According to MACE-MPA-0 (machine-learned potential), Ru substituting for Mo (site 1 of 2) in MoN (P63/mmc) (1 in 16) (remark: doubtful) has a substitution energy of 1.72 eV.
According to GGA-PBE, Te substituting for Sb in Al4P2AsSb (R3m) (1 in 4) has a substitution energy of 0.06 eV.
According to GGA-PBE, the Sn_Ga defect in tetragonal CuGaI4 (#82) (1 in 5) has a substitution energy of 0.89 eV.
According to GGA-PBE, the Al_Si defect (site 2 of 2) in tetragonal HfZrSi2O8 (#119) (1 in 6) (remark: doubtful: it includes the strain energy of another functional's geometry) has a substitution energy of 2.47 eV.